Computed values

* Ba3As2O6 (P-1): r2SCAN elastic stiffness constant C<sub>45</sub> -0.9 GPa, elastic stiffness constant C<sub>46</sub> -0.1 GPa, elastic stiffness constant C<sub>56</sub> -1.9 GPa